DFT results

When Sc5CSe4 (I4/mmm) is calculated with DFT (r2SCAN), the width of hyperbolic range is 0.74 eV and the mean interband ε2 from 800 to 2500 nm is 8.6.
We ran DFT (r2SCAN) on CuY3Zn3 (C2/m) and found that its field gradient Vzz (Cu) is 4.36 ×10²¹ V/m², its field gradient's asymmetry (Cu) is 0.53, its quadrupole coupling size (Cu) is 23.2 MHz and its highest NQR line (Cu) is 12.1 MHz.